Computed values

* a-Al0.54Hf0.25La0.21O1.625: r2SCAN with HSE06's shift (remark: a learned potential made the glass) calculated band gap energy by the Tauc method 5.883 eV, n at 633 nm 1.875